Computed values

magnesium cadmium zinc oxide Mg6CdZnO8 (space group #123), valence-band holes / r²SCAN+SOC / S at carrier concentration 1e+18 cm⁻³ and T = 900 K: 616 μV K⁻¹ / S at carrier concentration 1e+19 cm⁻³ and T = 900 K: 418 μV K⁻¹ / S at carrier concentration 1e+20 cm⁻³ and T = 900 K: 222 μV K⁻¹ / S at carrier concentration 1e+21 cm⁻³ and T = 900 K: 91 μV K⁻¹